Calculations on InScAlN3 in No. 12 with MACE-MPA-0 (machine-learned potential) yield a Debye temperature Θ_D from the average sound velocity of 675.3 K.

With PBEsol, we obtain for TaGa2Al in No. 139 a Debye temperature Θ_D from the average sound velocity of 425.0 K.

Calculations on NiWTe in No. 156 with BEEF-vdW yield a Debye temperature Θ_D from the average sound velocity of 223.8 K.

With PBEsol, we obtain for Mg2GeO4 in No. 74 a Debye temperature Θ_D from the average sound velocity of 645.1 K.

Calculations on GaAl3N3P in No. 8 with PET-MAD-S 1.6 (machine-learned potential) yield a Debye temperature Θ_D from the average sound velocity of 693.8 K.

With PBEsol, we obtain for HfNbMo2N4 in No. 10 a Debye temperature Θ_D from the average sound velocity of 655.1 K.

With r2SCAN, we obtain for BaSeWO6 in P3 a Debye temperature Θ_D from the average sound velocity of 231.5 K.

With PBEsol, we obtain for In3PAs2 in No. 44 a Debye temperature Θ_D from the average sound velocity of 253.2 K.

With PET-MAD-S 1.6 (machine-learned potential), we obtain for Al6AsSb5 in No. 25 a Debye temperature Θ_D from the average sound velocity of 287.8 K.

Calculations on CuSc2AsS2 in I-4m2 with N12 yield a Debye temperature Θ_D from the average sound velocity of 211.6 K.

Calculations on LuCuOTe in No. 129 with HISS yield a Debye temperature Θ_D from the average sound velocity of 261.5 K.

With PBEsol, we obtain for AuPb in No. 11 a Debye temperature Θ_D from the average sound velocity of 118.3 K.